Simulation summary

| compound | case | theory | interatomic distance R(Ta-F) for the bond cleaved during the reaction [Å] | Ta-F Mayer bond order (bond broken by the reaction) | r(Si–F) for the bond made in the reaction [Å] | Mayer bond order (MBO) of the Si–F bond created during the reaction |
|---|---|---|---|---|---|---|
| the product complex of the gas-phase abstraction TaF5 + SiH3 → TaF4 + SiH3F | doublet | ωB97X-D3(BJ) | 2.38 | 0.17 | 1.65 | 0.85 |